Calculated properties

With r2SCAN+D3(BJ)-ATM, we obtain for a palladium substitutional on silver (Pd<sub>Ag</sub>) in Au<sub>5</sub>AgGa<sub>2</sub> [I4/mcm] (on 1 of 4 sublattice sites) a mean density of states in a window of roughly ±0.4 eV centred on E<sub>F</sub> of 0.248 states/eV per atom.
Calculations on a neutral aluminum monovacancy (V<sub>Al</sub>) in MgPt<sub>9</sub>Al<sub>2</sub> [P4/mmm] (48 atoms per supercell, pure elements as reference) with DFT (PBEsol) (remark: doubtful) yield a defect formation enthalpy ΔH<sub>f</sub> of 3.75 eV.
With BEEF-vdW, we obtain for Mn<sub>2</sub>Co<sub>3</sub>CuNi<sub>2</sub> [Fmmm] a net spin moment of 1.55 Bohr magnetons per atom.
With SG4, we obtain for the (1 1 0) SrAg<sub>2</sub>Al<sub>2</sub> surface [P4/nmm] (8.8 Å thick film) a work function of 3.61 eV.
Calculations on a two-dimensional structure of CaPb<sub>2</sub>O<sub>2</sub>Cl<sub>2</sub> [C2/m] (2-layer slab) with r2SCAN+rVV10 yield a mean nearest-neighbor separation of 2.395 Å, a thickness excluding van der Waals radii of 10.19 Å and a mean interlayer distance of 6.418 Å.
Calculations on the (11-20) BaVF<sub>6</sub> surface [R-3m] (3.7 Å thick film) with hybrid DFT (HSE06) yield an electron affinity of 4.61 eV.
With DFT (r2SCAN), we obtain for a gold substitutional on copper (Au<sub>Cu</sub>) in CuZrP<sub>2</sub> [P4/nmm] (on 1 of 8 sublattice sites) a ΔE<sub>sub</sub> of 1.01 eV.
Calculations on a neutral nitrogen monovacancy (V<sub>N</sub>) (next to 3 Nb and 3 Ta) in ZrTa<sub>2</sub>NbN<sub>4</sub> [P-6m2] (32 atoms per supercell, pure elements as reference) with DFT (r2SCAN) yield a defect formation enthalpy ΔH<sub>f</sub> of 3.31 eV.
Calculations on a neutral boron interstitial (B<sub>i</sub>) in Sr<sub>3</sub>Mg<sub>2</sub>In<sub>9</sub> [C2/m] (calculated in a cell of 28 atoms) with HSE03 yield a mean density of states in a window of roughly ±0.4 eV centred on E<sub>F</sub> of 0.317 states/eV per atom.
Calculations on a tungsten substitutional on vanadium (W<sub>V</sub>) in KVCl<sub>6</sub> [F-43m] (on 1 of 4 sublattice sites) with DFT-LDA yield a calculated ε(lowest unoccupied) − ε(highest occupied) of 0.000 eV.
Calculations on the (11-20) NaGeP surface [P6<sub>3</sub>mc] (3.6 Å thick film) with DFT-LDA (remark: doubtful: it includes the strain energy of another functional's geometry) yield a surface energy of 0.63 J m⁻².
Calculations on Au<sub>3</sub>Ag<sub>5</sub>In<sub>4</sub> [P3m1] with DFT (PBEsol) yield a mean density of states in a window of roughly ±0.4 eV centred on E<sub>F</sub> of 0.304 states/eV per atom.
Calculations on a phosphorus substitutional on nitrogen (P<sub>N</sub>) (site 2 of 2) in ditantalum nitride [P-31m] (on 1 of 9 sublattice sites) with r2SCAN+SOC yield a ΔE<sub>sub</sub> of 3.04 eV.
With DFT (PBEsol), we obtain for a vanadium substitutional on ruthenium in B20 ruthenium monosilicide (on 1 of 16 sublattice sites) (remark: doubtful) a ΔE<sub>sub</sub> of 0.49 eV.
With SevenNet-0 (machine-learned potential), we obtain for an antimony substitutional on arsenic (Sb<sub>As</sub>) in La<sub>2</sub>AsSe [Pmmn] (on 1 of 8 sublattice sites) a ΔE<sub>sub</sub> of 0.91 eV.
Calculations on the (1 1 0) RuCo<sub>2</sub>Al surface [Fm-3m] (8.2 Å thick film) with TASK yield a net spin moment of 1.18 Bohr magnetons per atom.
Calculations on Ba5Ta2Nb2O15 [P3m1] with DFT (PBEsol) yield an E<sub>f</sub> of -3.11 eV per atom.
Calculations on an indium substitutional on magnesium (In<sub>Mg</sub>) in MgBeSn<sub>2</sub>P<sub>4</sub> [I-4] (on 1 of 4 sublattice sites) with hybrid DFT (HSE06) yield a calculated maximum gap around the Fermi energy of 1.714 eV and a calculated ε(lowest unoccupied) − ε(highest occupied) of 0.000 eV.
Calculations on a neutral Zn vacancy (next to 1 Se and 3 Te) in Cd5Zn2Se3Te4 [R3m] (42-atom cell, from the pure elements) with DFT (r2SCAN) yield a defect formation enthalpy ΔH<sub>f</sub> of 2.98 eV.
Calculations on a bismuth substitutional on gold (Bi<sub>Au</sub>) in Au<sub>3</sub>Cu [Pm-3m] (on 1 of 24 sublattice sites) with optB86b-vdW (remark: doubtful: it includes the strain energy of another functional's geometry) yield a ΔE<sub>sub</sub> of 0.85 eV.
With PET-OMat-S (machine-learned potential), we obtain for YTaN<sub>2</sub> [R-3m] an average volume per atom of 12.3 A^3/atom.
Calculations on the (1 1 0) ordered Mg<sub>0.5</sub>Zn<sub>0.5</sub>Te surface [I-42d] (6.7 Å thick film) with PBEsol+D3(BJ) yield a calculated minimum direct energy gap of 2.148 eV.
Calculations on the (10-11) Ti<sub>8</sub>Ta<sub>6</sub>Al surface [R-3] (11.8 Å thick film) with r2SCAN+SOC yield a mean density of states in a window of roughly ±0.2 eV centred on E<sub>F</sub> of 1.125 states/eV per atom.
With hybrid DFT (HSE06), we obtain for a neutral O vacancy (site 1 of 4) in CaNbSi2O7 [C2] (33-atom cell, from the pure elements) (remark: doubtful: it includes the strain energy of another functional's geometry) a defect formation enthalpy ΔH<sub>f</sub> of 5.93 eV.
With DFT (PBEsol), we obtain for the (1 1 0) Pd<sub>4</sub>Au<sub>4</sub>Bi surface [I4/mmm] (12.3 Å thick film) a calculated band gap of 0.00 eV.
With DFT-LDA, we obtain for the (100) surface of CaZnGa3 [I4mm] (8.3 Å film) a calculated band gap of 0.00 eV.
With MACE-MPA-0 (machine-learned potential), we obtain for Al substituting for Ni (site 3 of 3) in VPd4Ni3Ge4 [P-4m2] (1 in 12) a ΔE<sub>sub</sub> of 0.28 eV.
With PET-MAD-S 1.6 (machine-learned potential), we obtain for a strontium substitutional on zirconium (Sr<sub>Zr</sub>) in CdI2-type zirconium ditelluride (on 1 of 9 sublattice sites) (remark: doubtful: it includes the strain energy of another functional's geometry) a ΔE<sub>sub</sub> of 0.91 eV.
With SevenNet-0 (machine-learned potential), we obtain for La<sub>3</sub>RhNi<sub>2</sub>Sn<sub>3</sub> [P-62m] a polycrystalline shear modulus in the Voigt-Reuss-Hill approximation of 24.13 GPa, a Hill Young's modulus E<sub>H</sub> of 66.05 GPa, an elastic modulus C<sub>11</sub> of 100.3 GPa, an elastic modulus C<sub>12</sub> of 60.20 GPa, an elastic modulus C<sub>13</sub> of 82.05 GPa and an elastic modulus C<sub>33</sub> of 135.8 GPa.
With DFT (PBEsol), we obtain for a cadmium substitutional on tin (Cd<sub>Sn</sub>) in Sc<sub>6</sub>AlSn [P4/mmm] (on 1 of 4 sublattice sites) a ΔE<sub>sub</sub> of 1.21 eV.
Calculations on a selenium substitutional on tellurium (Se<sub>Te</sub>) in Pt<sub>2</sub>Bi<sub>3</sub>Te [P-3] (on 1 of 6 sublattice sites) with hybrid DFT (HSE06) yield a mean density of states in a window of roughly ±0.4 eV centred on E<sub>F</sub> of 0.368 states/eV per atom.
With DFT (PBEsol), we obtain for a neutral Sb vacancy (site 5 of 6) in a sheet of Sb6S4Te5 (30-atom cell) a calculated maximum gap around the Fermi energy of 0.539 eV and a calculated ε(lowest unoccupied) − ε(highest occupied) of 0.000 eV.